First-principles data

Compound & System & Functional & Remark & ¹⁷O quadrupolar coupling constant C_Q [MHz] \\
\hline
a-InGaZnO$_4$ (low density, 5.24 g/cc) & O atom (bonded to 2 In and 1 Zn at 1.97 to 2.16 Å), defect-free, quenched sample 2 & HSE06 on r²SCAN geometries & such values missed their lab check; a learned potential made the glass & -6.27 \\